Y3TeSe2 in P-3m1 / r2SCAN+rVV10 / DOS at EF 0.51 per eV per atom